Computed values

| crystal | symmetry | case | functional | remark | effective mass m* of electrons along the axis of largest mass from the HSE06 hybrid functional [m_e] |
|---|---|---|---|---|---|
| Bi5Nb3O15 | Pnc2 | - | hybrid DFT (HSE06) | or more | 50 |
| Sr2La2MgTi3O12 | P1 | carriers: electrons | hybrid DFT (HSE06) | or more | 50 |